Formula  System  Functional  Remark  Result
Si₃N₄ (amorphous, surface NH₂: 4.3 nm⁻², surface NH: 4.3 nm⁻²)  etch step (*N)3SiF + HF(g) → (*N)2SiF2 + *NH (HF breaking the Si-N back bond, with a neighbouring group of the surface as the proton's relay), at the silicon atom that originally has one 1.61 Å Si-F bond and 1.74, 1.74 and 1.75 Å Si-N bonds, losing the 1.74 Å bond, 1.16 nm² per cell  rev-vdW-DF2//r2SCAN+rVV10  r2SCAN+rVV10 missed its lab check on barriers; a higher saddle may lie on the way; its edge-sharing tetrahedra may be unusually reactive; one patch of a glass that a learned potential made; one site of one small amorphous model; the saddle covers only a later part of the step; the saddle covers only part of the step; the surface is metastable, as it has a lower form  reverse barrier 2.17 eV
α-quartz SiO2(10-10) with 7.6 vicinal silanols per nm²  etch step (*O)SiF3 + HF(g) → *OH + SiF4(g) (HF breaking the last Si-O back bond, with a neighbouring group of the surface as the proton's relay; once the site has reacted with 2 HF), 1.31 nm² cell  r2SCAN+rVV10  this method missed its lab check on barriers; a higher saddle may lie on the way; other bonds change too; the saddle covers only a later part of the step; the saddle covers only part of the step  reverse activation barrier with respect to the adsorbed final state 0.34 eV
otherwise H-terminated Ge(001)-(2×1)  reaction SiH2CH3* + H* → SiH2* + CH4(g) (elimination from an adsorbed fragment; the group's CH3 leaves with the other site's H) at the two atoms of one dimer (Ge-SiH2CH3 and Ge-H), 2.56 nm² surface cell  rev-vdW-DF2//r2SCAN+rVV10  not checked against measurements; the path's product lies well above the lowest  Eb,rev referenced to the adsorbed products 1.08 eV